Calculated properties

| compound | theory | remark | result |
|---|---|---|---|
| Pt(111)/Ta2AlC(0001) stack | r2SCAN+rVV10 | - | interfacial work of separation 6.18 J/m^2; shortest interatomic distance across the interface 2.53 Å; work function of the film minus that of the substrate 0.645 eV |
| Rh(001) on BaO-ended BaSnO3(001) (cubic perovskite structure) | r2SCAN+rVV10 | this method failed a lab check: a work of adhesion's change between two substrates | interfacial work of separation 1.09 J/m^2; work of adhesion (lesser of the work of separation and twice the metal surface energy) 1.09 J/m^2; Young–Dupré contact angle 130 deg |